According to r2SCAN with semicore states, a Zn atom (bonded to 4 O at 1.90 to 2.17 Å) in a-InGaZnO4 obtained at a quenching rate of 3 K ps⁻¹ (pristine structure from quench run 5) (remark: such values missed their lab check; a learned potential made the glass) has a QCC C_Q for Zn-67 of 27.5 MHz.